First-principles data

r2SCAN gives ScPdCoGa (space group F-43m) (remark: not the ground state) a calculated E_gap of 0.0 eV. GFN1-xTB (tight binding) predicts that Ga3PAs2 (space group I-4m2) has a V/N of 23 Å3/atom. PET-OMAD-S (machine-learned potential) predicts that In5As4Sb (space group Imm2) (remark: without LO-TO splitting) has a highest Γ-point phonon frequency of 217 1/cm. r2SCAN predicts that CaNi2Ge2 (space group I4/mmm) has a c-axis resistivity scaling figure of merit (ρ0λ) of 11.67 10⁻¹⁶ Ω m².